optB88-vdW//rev-vdW-DF2 predicts that the reaction Rh(acac)(cod)* → Rh(cyclo[CH2CH2CHCHCH2CHCHCH])(acac)* + H* on Rh(100) (acac: acetylacetonate, cod: 1,5-cyclooctadiene) (remark: the same calculation in rev-vdW-DF2 missed its lab check) has an activation energy (E_a) relative to the adsorbed reactant state of 0.60 eV and an E_TS relative to the gas-phase reactant of -2.63 eV.